We ran r2SCAN+rVV10 on a non-defective Al-O bond near the SiO2-on-Al0.25Ga0.75N interface (polar faces) (0.1 Å into the amorphous SiO2 from interface 1, the metal face, (0001), of Al0.25Ga0.75N against SiO2, total charge 0, reaction: Al-O + H2O → Al-OH + H-O) (remark: one path at one site in one model; may include a change elsewhere in the stack; not checked against measurements) and found that its energy of the initial state relative to the neutral site alone and H2O in the gas is -2.50 eV, its energy of the transition state relative to the neutral site alone and H2O in the gas is -0.11 eV and its energy of the final state relative to the neutral site alone and H2O in the gas is -0.26 eV.